Formula & Symmetry & System & Method & Remark & Eigenvalue of A(²⁹Si) closest to zero [MHz] & Intermediate-magnitude principal value of the ²⁹Si hyperfine tensor [MHz] & ²⁹Si HF tensor principal value Aii (largest in magnitude) [MHz] \\
\hline
β-trisilicon tetranitride & P6_3/m, #176 & As(Si) center, charge -2, spin 1/2, about C1 symmetry, nucleus: Si with 4 N at 1.64 to 1.78 Å, 3.54 Å from the atom with the most spin & DFT-HSE06 & this charge is never the stable one; the isotropic part lacks core polarization & 0.27 & 5.25 & 6.21 \\
diamond cubic elemental silicon & Fd-3m, #227 & C(i)-B(Si) pair, charge 0, spin 1/2, about C2v symmetry, nucleus: Si with 4 Si at 2.34 to 2.36 Å, 4.55 Å from the atom with the most spin, mean of 4 alike & DFT-HSE06 & the isotropic part lacks core polarization & -2.29 & -2.57 & -5.73 \\
low quartz (silicon(IV) oxide) & - & H(i)-V(Si) pair, charge +1, spin 1, about C1 symmetry, nucleus: Si with 4 O at 1.61 to 1.62 Å, 3.29 Å from the atom with the most spin & DFT-HSE06 & the isotropic part lacks core polarization & 0.36 & 0.36 & -0.58 \\
4H-SiC & P63mc & interstitial Ni, 4H polytype, charge +2, spin 1, about C3v symmetry, nucleus: Si with 4 C at 1.87 to 1.93 Å, 3.78 Å from the atom with the most spin, mean of 3 alike & DFT-HSE06 & the isotropic part lacks core polarization & -4.09 & -4.35 & -7.24 \\